Computed values

r2SCAN with HSE06 band edges predicts that a Cu-on-Zn antisite in stannite-type CZSiS has a transition level above valence band (0/-1) of 0.80 eV and a transition level below conduction band (0/-1) of 1.74 eV. r2SCAN with HSE06 band edges gives Zr at the Sc position in O6 Sc1 Y3 (Cmc21, orthorhombic) a transition level above valence band (+1/0) of 4.44 eV and a transition level below conduction band (+1/0) of 0.96 eV.